DFT results

TeSe (space group C2) / PBEsol / bulk modulus: 32 GPa
Y3Pt2Zn (space group P4/mmm) / LDA / cell volume per atom: 20.3 Å3/atom
La$_2$GaSn (space group Amm2, #38) / r2SCAN / cell volume per atom: 30.4 Å3/atom
HgNO2 (space group P21/c), at 3 GPa / PET-MAD-S 1.6+D3(BJ) (machine-learned potential) / cell volume per atom: 13.8 Å3/atom
ZnAl2O4 spinel (space group Fd-3m) / mBEEF / calculated bandgap energy: 4.89 eV
CaZn$_2$Ga$_4$ (space group I4/mmm, #139) / PBEsol / mean density of states in a window of roughly ±0.2 eV centred on E$_F$: 0.297 states/eV per atom
K$_2$Li$_4$PSb (space group Pmm2, #25) / PBEsol+D3(BJ) / ΔH$_f$: -0.60 eV atom⁻¹
Al$_7$P$_4$As$_2$Sb (space group R3m, #160) / r2SCAN / electron effective mass m*: 0.34 mₑ